Simulation summary

N1 Ti1 by r²SCAN → reaction exothermicity with solid nickel 0.00 eV per Ni atom, first-step nickel uptake by weight of starting material 0.0 %
rhombohedral C5 Ti8 (space group R3̄m, #166) by r²SCAN (remark: the crystal is unstable) → reaction exothermicity with solid nickel 1.53 eV per Ni atom